Calculated properties

| crystal | space group | system | method | remark | result |
|---|---|---|---|---|---|
| KNp(SO4)2 | P-1 | - | DFT-HSE06 | - | electronic permittivity 2.81; refractive index 1.68; birefringence 0.070; reflectance below the gap 0.064; electronic polarisability 14.3 Å³ per formula unit |
| rock salt RbBr | Fm-3m | conduction electrons | HSE06+SOC | - | Seebeck coefficient at 300 K (doping 1e+18 per cm³) -367 μV/K; Seebeck coefficient at 300 K (doping 1e+19 per cm³) -180 μV/K; Seebeck coefficient at 300 K (doping 1e+20 per cm³) -53 μV/K |
| PtYAs | P63/mmc | - | PBEsol+SOC | - | phonon energy below which half of the resistivity at 77 K lies 5.5 meV |
| Co2FeO4 | Imma | - | r²SCAN+U | - | rms displacement along one axis at 298 K (Co) 0.062 Å; rms displacement along one axis at 298 K (Fe) 0.066 Å; rms displacement along one axis at 298 K (O) 0.068 Å |
| RhBa4SbO8 | Cmmm | - | DFT-HSE06 | - | electronic permittivity 4.29; refractive index 2.07; birefringence 0.034; reflectance below the gap 0.122; electronic polarisability 27.6 Å³ per formula unit |
| NiTi4P6O24 | R-3 | evaluated at temperature T = 600 K | r²SCAN+U | - | lattice thermal conductivity within one 100 nm grain (a) 1.8 W/(m K); lattice thermal conductivity within one 100 nm grain (b) 1.8 W/(m K); lattice thermal conductivity within one 100 nm grain (c) 1.5 W/(m K) |
| ScPS4 | P-1 | Sc 2p3/2 core level | DFT-HSE06 | - | binding energy from the valence band top 399.04 eV |
| Sn2TeS6 | P-31m | - | r²SCAN+rVV10 and r²SCAN | - | strongest infrared line 130 cm-1; strongest infrared line's intensity 3339 km/mol; total infrared intensity 5924 km/mol; highest polar longitudinal frequency 346 cm-1 |
| beta-PbO2 | P42/mnm | electrons | r²SCAN+SOC | The undoped crystal's own electrons and holes change the coefficient by 10 μV/K or more up to 10²⁰ per cm³ at 300 K, up to 10²⁰ at 600 K and up to 10²⁰ at 900 K, and the second set's often at heavier doping and lower temperature too. Those values hang on the overlap, and on giving electrons and holes the same relaxation time. r2SCAN can close a real gap | Seebeck coefficient at 600 K (doping 1e+18 per cm³) -21 μV/K; Seebeck coefficient at 600 K (doping 1e+19 per cm³) -23 μV/K; Seebeck coefficient at 600 K (doping 1e+20 per cm³) -36 μV/K |
| Cu7BaK3S6 | C2/m | evaluated at temperature T = 300 K | DFT-r2SCAN | - | frequency below which heat is carried in 100 nm grains (50%) 36 cm-1; frequency below which heat is carried in 100 nm grains (90%) 90 cm-1 |
| Yb3NdS6 | P21/m | evaluated at temperature T = 300 K | r²SCAN+rVV10 | - | frequency below which heat is carried in 100 nm grains (50%) 56 cm-1; frequency below which heat is carried in 100 nm grains (90%) 105 cm-1 |
| YLaSe3 | Pnma | - | r²SCAN+rVV10 | - | rms displacement at 298 K (Se, a) 0.091 Å; rms displacement at 298 K (Se, b) 0.086 Å; rms displacement at 298 K (Se, c) 0.090 Å |